Simulation summary

orthorhombic ordered PtGe0.5Si0.5 (space group Pmc2_1, orthorhombic) by GGA-PBE → E_f -0.55 eV atom⁻¹
tetragonal cesium mercury fluoride (Cs2HgF4) (space group I4/mmm, tetragonal) by GGA-PBEsol → E_f -2.22 eV atom⁻¹
monoclinic HfSi5C3Ge3 (space group Pm, monoclinic) by r²SCAN (remark: doubtful: it includes the strain energy of another functional's geometry) → E_f 0.25 eV atom⁻¹
In2AlAs3 (space group Cc) by GGA-PBEsol (remark: doubtful: it includes the strain energy of another functional's geometry) → E_f -0.27 eV atom⁻¹